DFT results

* SnGa4Sb2Te [I-42m]: r2SCAN+rVV10 and r2SCAN polaronic hole mass 0.32 m_0
* Al2MgO4 spinel, Li replacing Mg (Li_Mg): DD-RSH-CAM (remark: further charges may be stable) ε(1+/0) − Ev 1.96 eV, Ec − ε(1+/0) 7.34 eV
* Au2YLa2 [P4/mbm]: r²SCAN EFG asymmetry (La) 0.26
* Bi on Cd2SeTe(001): r²SCAN areal energy density of the interface 0.47 J/m2
* LiSbF6 [R-3], native F interstitial (F_i), Δμ at the growth limit of lowest defect ΔHf: r2SCAN with HSE06 band edges formation energy in the +1 charge state with the Fermi level at the valence band maximum 0.72 eV
* FeLa3SiS7 [P63]: r²SCAN minimum magnon velocity v_min 0.82 km s⁻¹
* ordered Mg0.5Hg0.5Se [Pmn21]: r2SCAN+rVV10 root-mean-square displacement of magnesium atoms along a at 298 K 0.133 angstrom, rms displacement of Mg along the b axis at 298 K 0.139 angstrom, 298 K rms displacement ⟨u_c²⟩^(1/2) of magnesium atoms 0.137 angstrom, root-mean-square displacement of mercury atoms along a at 298 K 0.202 angstrom, rms displacement of Hg along the b axis at 298 K 0.192 angstrom, 298 K rms displacement ⟨u_c²⟩^(1/2) of mercury atoms 0.202 angstrom
* Cs6I2Br3 [C2/m]: r2SCAN+rVV10 closest Cs–Br contact distance 3.62 angstrom, closest Cs–I contact distance 3.81 angstrom